{"formula": "PrMn4Al8", "sg": "#139", "case": "(110)-oriented surface, a half layer of PrMn2 termination above 2 Al", "xc": "r²SCAN", "direction-averaged surface stress (tensile positive) [N/m]": 0.7}
{"formula": "PbAs2O6", "sg": "#162", "case": "C dopant on an O site (CO)", "xc": "r²SCAN with HSE06 band edges", "remark": "further charges may be stable", "(2+/0) CTL above the VBM [eV]": 1.65, "(2+/0) CTL below the CBM [eV]": 2.21, "(0/2-) CTL above the VBM [eV]": 2.75, "(0/2-) CTL below the CBM [eV]": 1.11}
{"formula": "kesterite Cu2ZnSnS4", "case": "Zn-on-Sn antisite defect (ZnSn), under the most favorable growth conditions for the defect", "xc": "r²SCAN with HSE06 band edges", "defect formation energy with EF halfway between the VBM and CBM [eV]": 1.41}
{"formula": "La6NiGa2", "sg": "P-62m", "case": "(11-20) surface, ending in La over 2 La and, on the other side, ending in 2 La over NiGa2", "xc": "r²SCAN", "mean specific surface energy [J/m^2]": 0.80, "average isotropic surface stress (positive = tensile) [N/m]": 0.9}